Calculated properties

ZnCu$_2$IrSc$_4$ (space group R$\bar{3}$m), (10$\bar{1}$0) slab, 4.0 Å slab / rev-vdW-DF2 / E$_{vac}$ − E$_F$: 3.28 eV
GaZn$_2$Y$_3$, (110)-cut slab, with a thickness of about 8 Å / LDA / E$_{vac}$ − E$_F$: 3.82 eV
Mo$_3$Nb$_2$Ta (space group P4/mmm), (101) slab, 9.1 Å slab / PBEsol / E$_{vac}$ − E$_F$: 3.84 eV
Zn$_3$Ni$_2$Pd$_2$ (space group R$\bar{3}$m), (10$\bar{1}$1) slab, 10.5 Å slab / r2SCAN+rVV10 / E$_{vac}$ − E$_F$: 4.29 eV
MoCu$_2$Cl$_6$, neutral Cl-site vacancy (VCl) in a sheet, supercell size: 36 atoms / WC (remark: doubtful) / E$_{vac}$ − E$_F$: 5.71 eV
In$_2$Ti (space group Cmmm), (100) slab, 8.5 Å slab / r²SCAN / E$_{vac}$ − E$_F$: 4.33 eV
CoMgAs (space group Pnma), (110) slab, 8.4 Å slab / PBEsol / E$_{vac}$ − E$_F$: 4.12 eV
Y$_2$CS (space group P6$_3$/mmc), (11$\bar{2}$0) slab, 9.2 Å slab / PBEsol (remark: doubtful) / E$_{vac}$ − E$_F$: 3.22 eV
Hf$_3$SiN (space group Cmcm), (110) slab, 9.6 Å slab / r²SCAN / E$_{vac}$ − E$_F$: 3.69 eV
Pd4AuCu (space group P4/mmm), (110) surface, 11.7 Å film / HSEsol / E$_{vac}$ − E$_F$: 5.23 eV
C40 titanium disilicide, (0001) slab, 4.4 Å slab / HSE03 / E$_{vac}$ − E$_F$: 3.91 eV [measured: TiSi2 (Fddd): work function = 3.95 eV]
Pt$_3$YAs (space group I4mm), (100) slab, 6.0 Å slab / HSE06 / E$_{vac}$ − E$_F$: 4.31 eV
SnTi$_5$ (space group Cmmm), (100) slab, 4.0 Å slab / HSE06 / E$_{vac}$ − E$_F$: 3.86 eV
WNiSi (space group Pnma), (001) surface, 6.9 Å film / r2SCAN+rVV10 / E$_{vac}$ − E$_F$: 4.51 eV
Al$_2$Zn$_3$Cu$_4$ (space group P$\bar{3}$m1), (10$\bar{1}$0) slab, 10.8 Å slab / HSE06 / E$_{vac}$ − E$_F$: 4.46 eV
Ru$_5$Nb$_2$Ta (space group Pbam), (100) slab, 13.5 Å slab / HISS / E$_{vac}$ − E$_F$: 4.12 eV
HfTaSe2Te2 (space group P2/m), sheet, 2 layers / rVV10 / E$_{vac}$ − E$_F$: 4.72 eV
TiPt (space group Pnma), (001) surface, 8.2 Å film / PBEsol / E$_{vac}$ − E$_F$: 4.03 eV
Pd$_4$Pt$_5$Rh (space group P4/mmm), (110) slab, 7.8 Å slab / N12 / E$_{vac}$ − E$_F$: 5.03 eV
PtTe$_5$, (100)-cut slab, thickness ~10 Å, S replacing the outermost Te atoms / r²SCAN / E$_{vac}$ − E$_F$: 5.79 eV
Zn$_2$MoHf$_2$ (space group Cmmm), (100) slab, 5.4 Å slab / HSE06 / E$_{vac}$ − E$_F$: 3.81 eV
GaPdSc (space group Pnma), (001) slab, 11.2 Å slab / SOGGA / E$_{vac}$ − E$_F$: 4.44 eV
Ga$_2$Pt$_2$SrBa (space group P$\bar{3}$m1), (11$\bar{2}$0) slab, 4.4 Å slab / PBEsol / E$_{vac}$ − E$_F$: 2.83 eV
Al$_3$CuPt$_4$ (space group Fmmm), (100) slab, 9.9 Å slab / r²SCAN / E$_{vac}$ − E$_F$: 4.93 eV
ScMgS$_2$ (space group R$\bar{3}$m), (11$\bar{2}$0) slab, 5.4 Å slab / r²SCAN / E$_{vac}$ − E$_F$: 2.91 eV
TaRu2In (space group P4/mmm), (110) surface, 6.7 Å film / HLE16 / E$_{vac}$ − E$_F$: 4.88 eV
Co2Pt3Cu (space group P4/mmm), (101) surface, 10.4 Å film / HSE12 / E$_{vac}$ − E$_F$: 4.52 eV
Bi$_2$AuPtBa, (100)-cut slab, thickness t ≈ 10 Å (ordered-cell indices), As substitution at the outermost Bi sites / HSE06 / E$_{vac}$ − E$_F$: 3.72 eV
Cu$_2$Pt (space group P$\bar{3}$m1), (10$\bar{1}$0) slab, 11.6 Å slab / HSE12s / E$_{vac}$ − E$_F$: 4.78 eV
NiPdCoFe (space group P4mm), (110) slab, 3.6 Å slab / vdW-DF-C09 / E$_{vac}$ − E$_F$: 4.63 eV
Cu$_5$Pt$_4$ (space group I4/mmm), (001) slab, 5.7 Å slab / WC / E$_{vac}$ − E$_F$: 5.19 eV
ScGaAl (space group Pnma), (001) surface, 7.9 Å film / LDA / E$_{vac}$ − E$_F$: 3.54 eV